Within r2SCAN+rVV10, Rb₃FrI₄ [Cmmm] is found to have an E_form of -1.70 eV atom⁻¹.
UPaCs₂S₆ [Fm3̄m] was studied in r2SCAN+rVV10, where its E_form equals -1.76 eV atom⁻¹.
Within DFT-r2SCAN, Ta₅Hf [Cmmm] is found to have an E_form of 0.07 eV atom⁻¹.
Within DFT-r2SCAN, Y₂YbS₄ [I4̄2d] is found to have an E_form of -2.39 eV atom⁻¹.
Within DFT-r2SCAN, Mo₂N₃ [Cm] is found to have an E_form of -0.50 eV atom⁻¹.
AlAg₂La₂ [C2/m] was studied in DFT-r2SCAN, where its E_form equals -0.32 eV atom⁻¹.
elemental tantalum (Ta) [P6₃/mmc] was studied in DFT-r2SCAN, where its E_form equals 0.09 eV atom⁻¹.
V₂MgO₄ [P1] was studied in r2SCAN+U, where its E_form equals -2.67 eV atom⁻¹.
Within DFT-r2SCAN, GaRu₃Ta₂ [Cmmm] is found to have an E_form of -0.48 eV atom⁻¹.
Within DFT-r2SCAN, Au₃MgBa₃ [C2/m] is found to have an E_form of -0.68 eV atom⁻¹.
RuMgO₄ [P2₁/c] was studied in DFT-r2SCAN, where its E_form equals -1.58 eV atom⁻¹.
InSrKBr₆ [P3̄1c] was studied in r2SCAN+rVV10, where its E_form equals -1.67 eV atom⁻¹.
Within DFT-r2SCAN, BaZnSn2 [Cmcm] is found to have an E_form of -0.54 eV atom⁻¹.
Within DFT-r2SCAN, PdNi₄Se₈ [C2/m] is found to have an E_form of -0.32 eV atom⁻¹.
Within DFT-r2SCAN, Tb₃CeNa₄S₈ [R3̄m] is found to have an E_form of -2.13 eV atom⁻¹.
Within DFT-r2SCAN, cubic dicalcium germanide is found to have an E_form of -0.72 eV atom⁻¹.
Sr₆PoSe₅ [C2/m] was studied in r2SCAN+rVV10, where its E_form equals -2.26 eV atom⁻¹.
NiPu₂Sb₄ [P4̄m2] was studied in r2SCAN+rVV10, where its E_form equals -0.72 eV atom⁻¹.
Within DFT-r2SCAN, SnLaOS₂ [P4/nmm] is found to have an E_form of -1.91 eV atom⁻¹.
Al₃CuY₂ [P3m1] was studied in DFT-r2SCAN, where its E_form equals -0.48 eV atom⁻¹.
Within r2SCAN+rVV10, CdYCsBr₆ [P312] is found to have an E_form of -1.75 eV atom⁻¹.
AuTa₄C₂P [P6̄m2] was studied in DFT-r2SCAN, where its E_form equals -0.67 eV atom⁻¹.
BeLiRbBr₄ [P2₁/m] was studied in r2SCAN+rVV10, where its E_form equals -1.57 eV atom⁻¹.
IrNiFe₄ [P2₁/m] was studied in DFT-r2SCAN, where its E_form equals -0.05 eV atom⁻¹.
Ca2Ru2CAs2 [C2/m] was studied in DFT-r2SCAN, where its E_form equals -0.72 eV atom⁻¹.
Within DFT-r2SCAN, GdLaLi₂F₈ [I4̄] is found to have an E_form of -4.00 eV atom⁻¹.
Y10Ge3Te3 [P-62m] was studied in DFT-r2SCAN, where its E_form equals -1.00 eV atom⁻¹.
Pu₃NaBr₈ [R3̄m] was studied in r2SCAN+rVV10, where its E_form equals -1.86 eV atom⁻¹.
Gd3GaS6 [Cmc21] was studied in DFT-r2SCAN, where its E_form equals -1.99 eV atom⁻¹.
Ga₁₂PtY₄ [Im3̄m] was studied in DFT-r2SCAN, where its E_form equals -0.67 eV atom⁻¹.
C13H14N2O4 [P21] was studied in r2SCAN+rVV10, where its E_form equals -0.29 eV atom⁻¹.
Within DFT-r2SCAN, InPd₂Hf₂Sb [I4̄2d] is found to have an E_form of -0.73 eV atom⁻¹.